1. Co2Hf3Ge4 (C2/m), (010) surface, 7.9 Å film: DFT-PBEsol average nearest-neighbor distance 2.434 Å, extent of the slab's atomic coordinates along the surface normal 6.378 Å, minimum interatomic distance 2.248 Å
2. Pb3S3Se2Sn2(110) surface (No. 107), film thickness 11.8 Å: DFT-HSE06 average nearest-neighbor distance 2.682 Å, extent of the slab's atomic coordinates along the surface normal 9.222 Å, minimum interatomic distance 2.558 Å
3. As2BaRu2, thin (101)-oriented layer, film thickness ~8 Å, plane indexed on the ordered lattice, Sb replacing the outermost As atoms: DFT-PBEsol average nearest-neighbor distance 2.610 Å, height difference Δz between the highest and lowest atoms 7.227 Å, d_NN between a substituted site and the rest of the film 2.539 Å
4. NaBC (P63/mmc), (11-20) surface, 7.0 Å film: DFT-HSE06 average nearest-neighbor distance 1.839 Å, extent of the slab's atomic coordinates along the surface normal 6.994 Å, minimum interatomic distance 1.408 Å